Relaxed structures from a DFT study of TiSi2 (Cmcm); C49 structure, axes a < c < b, in shear on (010) along [100]

They can include metastable forms, forms that only their symmetry keeps from distorting, and reference structures, such as a clean host or a free molecule. Many lattices were held, and may come from another functional.

The crystal (TiSi2), relaxed in r2SCAN with its shear strain held at 1.4% and its other strains free:
{"group": "P2_1/m", "cell": {"a": 3.526, "b": 3.565, "c": 6.966, "beta": 103.86}, "sites": [["Si", "2e", 0.2498, 0.75, 0.4993], ["Si", "2e", 0.441, 0.25, 0.8836], ["Ti", "2e", 0.1034, 0.25, 0.2065]]}

The crystal (TiSi2), relaxed in r2SCAN with its shear strain held at 3.5% and its other strains free:
{"group": "P2_1/m", "cell": {"a": 3.528, "b": 3.564, "c": 6.942, "beta": 102.71}, "sites": [["Si", "2e", 0.25, 0.75, 0.4992], ["Si", "2e", 0.4396, 0.25, 0.8837], ["Ti", "2e", 0.1039, 0.25, 0.2067]]}

The crystal (TiSi2), relaxed in r2SCAN with its shear strain held at 7% and its other strains free:
{"group": "P2_1/m", "cell": {"a": 3.533, "b": 3.56, "c": 6.923, "beta": 100.76}, "sites": [["Si", "2e", 0.2501, 0.75, 0.4988], ["Si", "2e", 0.4374, 0.25, 0.884], ["Ti", "2e", 0.1047, 0.25, 0.2071]]}

The crystal (TiSi2), relaxed in r2SCAN with its shear strain held at 10.5% and its other strains free:
{"group": "P2_1/m", "cell": {"a": 3.54, "b": 3.555, "c": 6.931, "beta": 98.8}, "sites": [["Si", "2e", 0.2499, 0.75, 0.4981], ["Si", "2e", 0.4349, 0.25, 0.8845], ["Ti", "2e", 0.1058, 0.25, 0.2078]]}

The crystal (TiSi2), relaxed in r2SCAN with its shear strain held at 14% and its other strains free:
{"group": "P2_1/m", "cell": {"a": 3.552, "b": 3.545, "c": 6.967, "beta": 96.84}, "sites": [["Si", "2e", 0.0682, 0.25, 0.1149], ["Si", "2e", 0.2507, 0.75, 0.503], ["Ti", "2e", 0.393, 0.25, 0.7913]]}

The crystal (TiSi2), relaxed in r2SCAN with its shear strain held at 17.5% and its other strains free:
{"group": "P2_1/m", "cell": {"a": 3.564, "b": 3.533, "c": 7.025, "beta": 94.89}, "sites": [["Si", "2e", 0.0719, 0.25, 0.6141], ["Si", "2e", 0.2518, 0.75, 0.0045], ["Ti", "2e", 0.3919, 0.25, 0.2904]]}

The crystal (TiSi2), relaxed in r2SCAN with its shear strain held at 21% and its other strains free:
{"group": "P2_1/m", "cell": {"a": 3.573, "b": 3.519, "c": 7.111, "beta": 92.95}, "sites": [["Si", "2e", 0.0746, 0.25, 0.6129], ["Si", "2e", 0.2537, 0.75, 0.007], ["Ti", "2e", 0.3922, 0.25, 0.2896]]}

The crystal (TiSi2), relaxed in r2SCAN with its shear strain held at 24.5% and its other strains free:
{"group": "P2_1/m", "cell": {"a": 3.616, "b": 3.499, "c": 7.121, "beta": 91.22}, "sites": [["Si", "2e", 0.0405, 0.25, 0.6131], ["Si", "2e", 0.272, 0.75, 0.0231], ["Ti", "2e", 0.4433, 0.25, 0.3016]]}

The crystal (TiSi2), relaxed in r2SCAN with its shear strain held at 22.75% and its other strains free:
{"group": "P2_1/m", "cell": {"a": 3.595, "b": 3.507, "c": 7.121, "beta": 92.09}, "sites": [["Si", "2e", 0.064, 0.25, 0.6128], ["Si", "2e", 0.2599, 0.75, 0.0124], ["Ti", "2e", 0.4103, 0.25, 0.2937]]}

The crystal (TiSi2), relaxed in r2SCAN with its shear strain held at 21% and its other strains free:
{"group": "P2_1/m", "cell": {"a": 3.585, "b": 3.515, "c": 7.086, "beta": 93.01}, "sites": [["Si", "2e", 0.0699, 0.25, 0.6134], ["Si", "2e", 0.2559, 0.75, 0.0084], ["Ti", "2e", 0.4002, 0.25, 0.2918]]}

The crystal (TiSi2), relaxed in PBEsol with its shear strain held at 1.4% and its other strains free:
{"group": "P2_1/m", "cell": {"a": 3.516, "b": 3.559, "c": 6.881, "beta": 104.0}, "sites": [["Si", "2e", 0.0609, 0.75, 0.12], ["Si", "2e", 0.2502, 0.25, 0.5009], ["Ti", "2e", 0.3974, 0.75, 0.795]]}

The crystal (TiSi2), relaxed in PBEsol with its shear strain held at 3.5% and its other strains free:
{"group": "P2_1/m", "cell": {"a": 3.518, "b": 3.558, "c": 6.856, "beta": 102.86}, "sites": [["Si", "2e", 0.2502, 0.75, 0.499], ["Si", "2e", 0.4378, 0.25, 0.88], ["Ti", "2e", 0.1027, 0.25, 0.205]]}

The crystal (TiSi2), relaxed in PBEsol with its shear strain held at 7% and its other strains free:
{"group": "P2_1/m", "cell": {"a": 3.524, "b": 3.553, "c": 6.833, "beta": 100.92}, "sites": [["Si", "2e", 0.2506, 0.75, 0.4985], ["Si", "2e", 0.4355, 0.25, 0.8801], ["Ti", "2e", 0.103, 0.25, 0.2054]]}

The crystal (TiSi2), relaxed in PBEsol with its shear strain held at 10.5% and its other strains free:
{"group": "P2_1/m", "cell": {"a": 3.534, "b": 3.545, "c": 6.834, "beta": 98.97}, "sites": [["Si", "2e", 0.2507, 0.75, 0.4978], ["Si", "2e", 0.4331, 0.25, 0.8803], ["Ti", "2e", 0.1034, 0.25, 0.2057]]}

The crystal (TiSi2), relaxed in PBEsol with its shear strain held at 14% and its other strains free:
{"group": "P2_1/m", "cell": {"a": 3.549, "b": 3.532, "c": 6.858, "beta": 97.03}, "sites": [["Si", "2e", 0.0698, 0.25, 0.6195], ["Si", "2e", 0.2497, 0.75, 0.0032], ["Ti", "2e", 0.3965, 0.25, 0.2935]]}

The crystal (TiSi2), relaxed in PBEsol with its shear strain held at 17.5% and its other strains free:
{"group": "P2_1/m", "cell": {"a": 3.589, "b": 3.506, "c": 6.868, "beta": 95.23}, "sites": [["Si", "2e", 0.0686, 0.25, 0.6205], ["Si", "2e", 0.2518, 0.75, 0.0054], ["Ti", "2e", 0.4044, 0.25, 0.2954]]}

The crystal (TiSi2), relaxed in PBEsol with its shear strain held at 21% and its other strains free:
{"group": "P2_1/m", "cell": {"a": 3.612, "b": 3.488, "c": 6.921, "beta": 93.35}, "sites": [["Si", "2e", 0.0662, 0.25, 0.6202], ["Si", "2e", 0.2556, 0.75, 0.0094], ["Ti", "2e", 0.4117, 0.25, 0.2968]]}

The crystal (TiSi2), relaxed in PBEsol with its shear strain held at 24.5% and its other strains free:
{"group": "P2_1/m", "cell": {"a": 3.619, "b": 3.477, "c": 7.003, "beta": 91.42}, "sites": [["Si", "2e", 0.2338, 0.25, 0.9798], ["Si", "2e", 0.451, 0.75, 0.3819], ["Ti", "2e", 0.063, 0.75, 0.6982]]}

The crystal (TiSi2), relaxed in PBEsol with its shear strain held at 23.63% and its other strains free:
{"group": "P2_1/m", "cell": {"a": 3.614, "b": 3.48, "c": 6.992, "beta": 91.88}, "sites": [["Si", "2e", 0.0602, 0.25, 0.6186], ["Si", "2e", 0.261, 0.75, 0.0151], ["Ti", "2e", 0.4215, 0.25, 0.2983]]}

The crystal (TiSi2), relaxed in PBEsol with its shear strain held at 22.75% and its other strains free:
{"group": "P2_1/m", "cell": {"a": 3.614, "b": 3.482, "c": 6.967, "beta": 92.37}, "sites": [["Si", "2e", 0.0631, 0.25, 0.6192], ["Si", "2e", 0.2589, 0.75, 0.0128], ["Ti", "2e", 0.4172, 0.25, 0.2976]]}

The crystal (TiSi2), relaxed in RPBE with its shear strain held at 1.4% and its other strains free:
{"group": "P2_1/m", "cell": {"a": 3.567, "b": 3.597, "c": 7.035, "beta": 103.88}, "sites": [["Si", "2e", 0.2499, 0.75, 0.4995], ["Si", "2e", 0.4403, 0.25, 0.8822], ["Ti", "2e", 0.1035, 0.25, 0.2067]]}

The crystal (TiSi2), relaxed in RPBE with its shear strain held at 3.5% and its other strains free:
{"group": "P2_1/m", "cell": {"a": 3.569, "b": 3.596, "c": 7.01, "beta": 102.74}, "sites": [["Si", "2e", 0.2503, 0.75, 0.4994], ["Si", "2e", 0.4386, 0.25, 0.8823], ["Ti", "2e", 0.104, 0.25, 0.2068]]}

The crystal (TiSi2), relaxed in RPBE with its shear strain held at 7% and its other strains free:
{"group": "P2_1/m", "cell": {"a": 3.574, "b": 3.591, "c": 6.989, "beta": 100.8}, "sites": [["Si", "2e", 0.2506, 0.75, 0.4989], ["Si", "2e", 0.4361, 0.25, 0.8825], ["Ti", "2e", 0.1049, 0.25, 0.2072]]}

The crystal (TiSi2), relaxed in RPBE with its shear strain held at 10.5% and its other strains free:
{"group": "P2_1/m", "cell": {"a": 3.584, "b": 3.585, "c": 6.992, "beta": 98.84}, "sites": [["Si", "2e", 0.2505, 0.75, 0.4982], ["Si", "2e", 0.4333, 0.25, 0.8828], ["Ti", "2e", 0.1058, 0.25, 0.2078]]}

The crystal (TiSi2), relaxed in RPBE with its shear strain held at 14% and its other strains free:
{"group": "P2_1/m", "cell": {"a": 3.597, "b": 3.574, "c": 7.022, "beta": 96.89}, "sites": [["Si", "2e", 0.0699, 0.25, 0.6168], ["Si", "2e", 0.2498, 0.75, 0.0027], ["Ti", "2e", 0.3933, 0.25, 0.2914]]}

The crystal (TiSi2), relaxed in RPBE with its shear strain held at 17.5% and its other strains free:
{"group": "P2_1/m", "cell": {"a": 3.631, "b": 3.552, "c": 7.042, "beta": 95.05}, "sites": [["Si", "2e", 0.069, 0.25, 0.6172], ["Si", "2e", 0.252, 0.75, 0.0049], ["Ti", "2e", 0.4009, 0.25, 0.2931]]}

The crystal (TiSi2), relaxed in RPBE with its shear strain held at 24.5% and its other strains free:
{"group": "P2_1/m", "cell": {"a": 3.667, "b": 3.522, "c": 7.168, "beta": 91.28}, "sites": [["Si", "2e", 0.0421, 0.25, 0.6154], ["Si", "2e", 0.2696, 0.75, 0.022], ["Ti", "2e", 0.4437, 0.25, 0.3021]]}

The crystal (TiSi2), relaxed in RPBE with its shear strain held at 21% and its other strains free:
{"group": "P2_1/m", "cell": {"a": 3.654, "b": 3.533, "c": 7.098, "beta": 93.18}, "sites": [["Si", "2e", 0.2436, 0.25, 0.4909], ["Si", "2e", 0.4343, 0.75, 0.8832], ["Ti", "2e", 0.0904, 0.75, 0.2052]]}

The crystal (TiSi2), relaxed in RPBE with its shear strain held at 23.63% and its other strains free:
{"group": "P2_1/m", "cell": {"a": 3.658, "b": 3.525, "c": 7.168, "beta": 91.72}, "sites": [["Si", "2e", 0.0591, 0.25, 0.6155], ["Si", "2e", 0.262, 0.75, 0.0148], ["Ti", "2e", 0.4205, 0.25, 0.2966]]}

The crystal (TiSi2), relaxed in RPBE with its shear strain held at 22.75% and its other strains free:
{"group": "P2_1/m", "cell": {"a": 3.658, "b": 3.527, "c": 7.142, "beta": 92.21}, "sites": [["Si", "2e", 0.0614, 0.25, 0.1159], ["Si", "2e", 0.2602, 0.75, 0.5128], ["Ti", "2e", 0.417, 0.25, 0.7961]]}
